Simulation summary

r2SCAN molecular dynamics run on bare Si(100)-p(2×2) surface with asymmetric dimers, one impact of a neutral 35 eV Ar atom, incident along the normal, on a line that passes 1.79 Å from Si at the top and 0.84 Å from Si 1.4 Å below the top, slab at 0 K, depths below the host's highest atom, negative above it (remark: one trajectory, not a mean) finished: kinetic energy of the substrate at t = 1 fs = 0.00 eV, kinetic energy of the substrate at t = 6 fs = 0.00 eV, kinetic energy of the substrate at t = 11 fs = 0.01 eV, kinetic energy of the substrate at t = 16.1 fs = 0.06 eV, kinetic energy of the substrate at t = 21.3 fs = 0.36 eV, kinetic energy of the substrate at t = 26.9 fs = 1.44 eV
r2SCAN molecular dynamics run on clean (111)-oriented platinum surface, one impact of a neutral 6.8 eV Xe atom, incident at 30° from the normal, on a line that passes 0.41 Å from Pt at the top and 0.81 Å from Pt 2.3 Å below the top, slab at 0 K, depths below the host's highest atom, negative above it (remark: one trajectory, not a mean) finished: kinetic energy of the substrate at t = 129.6 fs = 3.07 eV, kinetic energy of the substrate at t = 171.6 fs = 2.44 eV, kinetic energy of the substrate at t = 207.6 fs = 1.76 eV, kinetic energy of the substrate at t = 243.6 fs = 1.78 eV, kinetic energy of the substrate at t = 279.6 fs = 1.87 eV, kinetic energy of the substrate at t = 321.6 fs = 2.14 eV
r2SCAN molecular dynamics run on clean (100)-oriented tungsten surface, one impact of a neutral 8 eV He atom, incident along the normal, on a line that passes 1.65 Å from W at the top and 1.80 Å from W at the top, slab at 0 K, depths below the host's highest atom, negative above it (remark: one trajectory, not a mean) finished: kinetic energy of the substrate at t = 89.6 fs = 0.23 eV
r2SCAN molecular dynamics run on fluorinated monoclinic HfO2(-111), with 18.3 F per nm², one impact of a neutral 25 eV H atom, incident along the normal, aimed at a point 0.1 Å from the highest Hf atom, on a line that passes 0.54 Å from F 1.8 Å above the top and 0.10 Å from Hf at the top, slab at 0 K, depths below the host's highest atom, negative above it (remark: one trajectory, not a mean) finished: kinetic energy of the substrate at t = 0.1 fs = 0.00 eV, kinetic energy of the substrate at t = 1 fs = 0.00 eV, kinetic energy of the substrate at t = 2 fs = 0.00 eV, kinetic energy of the substrate at t = 2.9 fs = 0.00 eV, kinetic energy of the substrate at t = 3.9 fs = 0.12 eV, kinetic energy of the substrate at t = 4.9 fs = 0.66 eV
r2SCAN molecular dynamics run on graphite(0001) surface, one impact of a neutral 14 eV Ar atom, incident at 45° from the normal, on a line that passes 1.42 Å from C at the top and 0.43 Å from C at the top, slab at 0 K, depths below the host's highest atom, negative above it (remark: one trajectory, not a mean) finished: kinetic energy of the substrate at t = 161.5 fs = 4.11 eV
r2SCAN molecular dynamics run on two-dimensional MoS2 monolayer, one impact of a neutral 25 eV Ar atom, incident along the normal, aimed at a point 0.1 Å from the middle of the widest gap between the top atoms, on a line that passes 1.73 Å from S at the top and 1.87 Å from S at the top, slab at 0 K, depths below the host's highest atom, negative above it (remark: one trajectory, not a mean) finished: kinetic energy of the substrate at t = 1.2 fs = 0.00 eV, kinetic energy of the substrate at t = 7.1 fs = 0.00 eV, kinetic energy of the substrate at t = 13.1 fs = 0.01 eV, kinetic energy of the substrate at t = 19.3 fs = 0.20 eV, kinetic energy of the substrate at t = 26.5 fs = 1.67 eV, kinetic energy of the substrate at t = 39.1 fs = 4.79 eV
r2SCAN molecular dynamics run on clean (110)-oriented molybdenum surface, one impact of a neutral 25 eV Ar atom, incident along the normal, on a line that passes 1.56 Å from Mo at the top and 1.68 Å from Mo at the top, slab at 0 K, depths below the host's highest atom, negative above it (remark: one trajectory, not a mean) finished: kinetic energy of the substrate at t = 49.7 fs = 12.60 eV, kinetic energy of the substrate at t = 118.2 fs = 6.32 eV, kinetic energy of the substrate at t = 139.9 fs = 4.57 eV, kinetic energy of the substrate at t = 160.2 fs = 5.70 eV, kinetic energy of the substrate at t = 199.8 fs = 6.99 eV, kinetic energy of the substrate at t = 244.9 fs = 8.89 eV
r2SCAN molecular dynamics run on clean (111)-oriented copper surface, one impact of a neutral 25 eV Ne atom, incident along the normal, aimed at a point 0.1 Å from the highest Cu atom, on a line that passes 0.10 Å from Cu at the top and 1.36 Å from Cu 2.1 Å below the top, slab at 0 K, depths below the host's highest atom, negative above it (remark: the pseudopotentials make the closest collision's repulsion too low; one trajectory, not a mean) finished: kinetic energy of the substrate at t = 30.9 fs = 12.60 eV, kinetic energy of the substrate at t = 38.2 fs = 7.98 eV, kinetic energy of the substrate at t = 45.5 fs = 9.78 eV, kinetic energy of the substrate at t = 87.6 fs = 7.88 eV, kinetic energy of the substrate at t = 169.9 fs = 4.78 eV